When an NbOI2-type monolayer of NbOCl2 (at +2% strain along the metal-oxygen chain axis with the other axis held, in a form with the cell's two metals shifted opposite ways, on the polar form's lattice) is calculated with LDA (remark: not checked against measurements), the total energy with respect to the polar structure is 11.95 meV per 8-atom cell.